Simulation summary

[optB88-vdW//rev-vdW-DF2] CH2CHCHCH2 adsorbed on the Hf/N-terminated HfN(100) surface (remark: the same calculation in rev-vdW-DF2 missed its lab check): adsorption energy, with more negative values meaning stronger binding = -2.56 eV, formation energy referenced to gas-phase CH4 and H2 = 2.14 eV
[rev-vdW-DF2] SiH2I2* on Si-terminated tetragonal WSi2(112) with W* preadsorbed at 18.5 nm⁻², surface cell area 1.24 nm² (remark: this method missed its lab check on clean surfaces; an adsorbed state may be short-lived; it may split as it lands; the layer is metastable): adsorption energy, with more negative values meaning stronger binding = -2.08 eV
[r2SCAN+rVV10//rev-vdW-DF2] O2 adsorbed on Ir(111) precovered with 7.8 Cl per nm², 1.03 nm² cell (remark: the same calculation in rev-vdW-DF2 missed its lab check on clean surfaces; the layer rearranges into a higher form than its reference, and a lower one may exist; the search may have missed a lower arrangement of the layer): adsorption energy, with more negative values meaning stronger binding = -0.76 eV, weakening of adsorption relative to the clean surface (positive if weaker) = 0.79 eV
[HSE06-D3//r2SCAN+rVV10] acetylacetone (enol) adsorbed on bare Ge(111), with adatoms and rest atoms (2×2), non-dissociative adsorption, θ = 0.60 nm⁻² (remark: the same calculation in r2SCAN+rVV10 missed its lab check): E_ad (negative values indicate attraction to the surface) = -0.79 eV
[ωB97M-V//r2SCAN+rVV10] N2 adsorbed on GaN(0001), with NH2 on three in four of the top Ga atoms and NH3 on the rest, coverage 0.95 per nm², intact (remark: not checked against measurements; the slab has an unscreened polarization field): E_ad (negative values indicate attraction to the surface) = -0.11 eV
[RPBE//rev-vdW-DF2] atomic Cl adsorbed on Ru/Si-terminated CsCl-type RuSi(110) precovered with 16.5 Ru per nm², surface cell area 0.97 nm² (remark: the same calculation in rev-vdW-DF2 missed its lab check on clean surfaces; the surface itself rearranges; the program warned about an electronic state): adsorption energy, with more negative values meaning stronger binding = -3.64 eV, weakening of adsorption relative to the clean surface (positive if weaker) = -1.12 eV
[r2SCAN+rVV10//rev-vdW-DF2] Rh(CH2CHCH2)(CO)2 adsorbed on the Rh-precovered (15.8 nm⁻²), Al/Rh-terminated (110) surface of RhAl, surface cell area 1.01 nm² (remark: the same calculation in rev-vdW-DF2 missed its lab check on clean surfaces; it may split as it lands): adsorption energy, with more negative values meaning stronger binding = -4.23 eV, weakening of adsorption relative to the clean surface (positive if weaker) = -0.90 eV
[optB88-vdW//rev-vdW-DF2] CH3OH adsorbed on the Mo(321) surface with 2.4 preadsorbed Cp ligands per nm², surface cell area 1.67 nm² (remark: the same calculation in rev-vdW-DF2 missed its lab check on clean surfaces; the layer has a lower arrangement that the search missed): adsorption energy, with more negative values meaning stronger binding = -0.68 eV
[RPBE//rev-vdW-DF2] (CH3)2NNH2 adsorbed on Ru(0001) precovered with 2.9 CH2CHCH2 per nm², 1.02 nm² cell (remark: the same calculation in rev-vdW-DF2 missed its lab check on clean surfaces): adsorption energy, with more negative values meaning stronger binding = 0.57 eV, weakening of adsorption relative to the clean surface (positive if weaker) = 1.06 eV
[rev-vdW-DF2] Cu(hfac)2 adsorbed on Al/Cu-terminated η2-CuAl(001) (axes b < c < a), hfac: hexafluoroacetylacetonate (remark: this method missed its lab check): adsorption energy, with more negative values meaning stronger binding = -5.24 eV, ΔE_form, energy zero set by solid Cu and H2O, CH4, HF and H2 gases = 15.31 eV
[rev-vdW-DF2] Co(CO)3(NO) adsorbed on Si-terminated CoSi2(111) precovered with 5.4 N per nm², 1.12 nm² cell (remark: this method missed its lab check on clean surfaces; the surface itself rearranges; the layer rearranges into a higher form than its reference, and a lower one may exist; the layer has a lower arrangement that the search missed; may include a further rebuilding of the surface; the layer is metastable): adsorption energy, with more negative values meaning stronger binding = -1.64 eV
[optB88-vdW//rev-vdW-DF2] MoBr4* on Si-terminated tetragonal MoSi2(112) with Br* preadsorbed at 6.5 nm⁻², surface cell area 1.24 nm² (remark: the same calculation in rev-vdW-DF2 missed its lab check on clean surfaces; the surface itself rearranges; the layer has a lower arrangement that the search missed): adsorption energy, with more negative values meaning stronger binding = -0.66 eV
[rev-vdW-DF2//r2SCAN+rVV10] OH on OCH3-functionalized α-cristobalite SiO2(101) (4.9 OCH3 per nm²), non-dissociative adsorption, θ = 0.61 nm⁻² (remark: not checked against measurements; at best metastable, as a reacted form is lower in r2SCAN+rVV10): E_ad (negative values indicate attraction to the surface) = -0.48 eV
[rev-vdW-DF2] Co(CO)4 adsorbed on Al/Co-terminated CoAl(110) precovered with 17.6 Co per nm², 0.91 nm² cell (remark: this method missed its lab check on clean surfaces; an adsorbed state may be short-lived; it may split as it lands): adsorption energy, with more negative values meaning stronger binding = -4.42 eV
[optB88-vdW//rev-vdW-DF2] SiHCl3 adsorbed on Si-terminated NbSi2(10-12) precovered with 16.9 Nb per nm², surface cell area 1.53 nm² (remark: the same calculation in rev-vdW-DF2 missed its lab check on clean surfaces; the surface itself rearranges; the layer rearranges into a lower form than its reference; an adsorbed state may be short-lived; it may split as it lands; the layer is metastable): adsorption energy, with more negative values meaning stronger binding = -1.00 eV
[vdW-DF2] W(NtBu)2(NMe2)2 adsorbed on bare Ta(110), non-dissociative adsorption, θ = 0.81 nm⁻² (remark: the same calculation in r2SCAN+rVV10 missed its lab check; at best metastable, as a reacted form is lower in r2SCAN+rVV10): E_ad (negative values indicate attraction to the surface) = -2.50 eV
[RPBE//rev-vdW-DF2] AlH(CH3)2 adsorbate on Al/Ni-terminated NiAl(110) with a preadsorbed iPr-amd density of 1.2 nm⁻², 1.64 nm² cell, iPr-amd: N,N'-diisopropylacetamidinate (remark: the same calculation in rev-vdW-DF2 missed its lab check on clean surfaces): adsorption energy, with more negative values meaning stronger binding = -0.62 eV
[r2SCAN+rVV10] GaMe3 adsorbed on fluorinated MgO(111), with 13.1 bridging F per nm², non-dissociative adsorption, θ = 1.09 nm⁻² (remark: not checked against measurements): E_ad (negative values indicate attraction to the surface) = -0.42 eV
[optB88-vdW//rev-vdW-DF2] Ni(CO)4 adsorbed on Si-terminated NiSi2(111) precovered with 5.2 H per nm², surface cell area 1.15 nm² (remark: the same calculation in rev-vdW-DF2 missed its lab check on clean surfaces; an adsorbed state may be short-lived): adsorption energy, with more negative values meaning stronger binding = -0.50 eV, weakening of adsorption relative to the clean surface (positive if weaker) = 0.00 eV
[r2SCAN+rVV10] WCl5 adsorbed on bare bixbyite Y2O3(111), coverage 0.52 per nm², intact (remark: not checked against measurements): E_ad (negative values indicate attraction to the surface) = -4.41 eV
[RPBE//rev-vdW-DF2] SiH(CH3)3 adsorbed on Pt(111) (remark: the same calculation in rev-vdW-DF2 missed its lab check): adsorption energy, with more negative values meaning stronger binding = 0.32 eV, ΔE_form with CH4, SiH4 and H2 gases as the energy reference = 1.31 eV
[rev-vdW-DF2] (EtCp)2Ru/Rh(111), bare surface, non-dissociative adsorption, θ = 1.01 nm⁻² (remark: the same calculation in r2SCAN+rVV10 missed its lab check; partly dissociated, with a bond stretched by over 18%): E_ad (negative values indicate attraction to the surface) = -2.37 eV
[ωB97M-V//r2SCAN+rVV10] RuCp2 adsorbed on bare amorphous Al2O3, non-dissociative adsorption, θ = 0.90 nm⁻² (remark: not checked against measurements; one small patch, and a learned potential made the glass; a bond of the surface opens): E_ad (negative values indicate attraction to the surface) = -1.28 eV
[ωB97M-V//r2SCAN+rVV10] atomic N adsorbed on bare 4H-SiC(11-20), surface concentration 0.93E14 cm-2 (remark: the same calculation in r2SCAN+rVV10 missed its lab check; a bond of the surface opens): E_ad (negative values indicate attraction to the surface) = -4.41 eV, E(adsorbate/surface) − E(surface) − ½E(N2) = 0.60 eV
[r2SCAN+rVV10] W(NtBu)2(NMe2)2 adsorbed on bare Si0.5Ge0.5(100), with buckled dimers (p(2×2)), non-dissociative adsorption, θ = 0.41 nm⁻² (remark: this method missed its lab check; partly dissociated, with a bond stretched by over 18%; one random arrangement of the alloy): E_ad (negative values indicate attraction to the surface) = -3.27 eV
[r2SCAN+rVV10//rev-vdW-DF2] Al(dmap)(CH3)2 adsorbed on Al/Cu-terminated θ-CuAl2(101), dmap: 1-dimethylamino-2-propoxide (remark: the same calculation in rev-vdW-DF2 missed its lab check): adsorption energy, with more negative values meaning stronger binding = -1.68 eV, ΔE_form, energy zero set by solid Al and CH4, H2O, NH3 and H2 gases = 3.11 eV
[r2SCAN+rVV10] Cl2 on hydroxylated m-HfO2(-111) (2.3 terminal OH, 2.3 bridging OH, 2.3 H2O per nm²), non-dissociative adsorption, θ = 0.76 nm⁻² (remark: not checked against measurements): E_ad (negative values indicate attraction to the surface) = -0.79 eV
[r2SCAN+rVV10] NH2 adsorbed on β-Si3N4(10-10) with 4.5 NH2 and 4.5 NH per nm², non-dissociative adsorption, θ = 0.76 nm⁻² (remark: not checked against measurements): E_ad (negative values indicate attraction to the surface) = -0.38 eV
[r2SCAN+rVV10//rev-vdW-DF2] NiCp(NO) adsorbed on Ni/Si-terminated NiSi(111) precovered with 1.9 (Cp) per nm², surface cell area 1.54 nm² (remark: the same calculation in rev-vdW-DF2 missed its lab check on clean surfaces): adsorption energy, with more negative values meaning stronger binding = -3.00 eV
[rev-vdW-DF2] MoO2Br2 adsorbed on Si-terminated Mo3Si(110) precovered with 7.4 Br per nm², surface cell area 1.35 nm² (remark: this method missed its lab check on clean surfaces): adsorption energy, with more negative values meaning stronger binding = -0.36 eV
[ωB97M-V//r2SCAN+rVV10] SiH2I2 on the unpassivated (111) face of bixbyite-phase In2O3, non-dissociative adsorption, θ = 0.56 nm⁻² (remark: not checked against measurements; at best metastable, as a reacted form is lower in r2SCAN+rVV10): E_ad (negative values indicate attraction to the surface) = -1.05 eV
[ωB97M-V//r2SCAN+rVV10] Pt(MeCp)Me3 adsorbed on bare Si(100), with buckled dimers (p(2×2)), non-dissociative adsorption, θ = 0.85 nm⁻² (remark: the same calculation in r2SCAN+rVV10 missed its lab check; partly dissociated, with a bond stretched by over 18%; at best metastable, as a reacted form is lower in r2SCAN+rVV10): E_ad (negative values indicate attraction to the surface) = -3.09 eV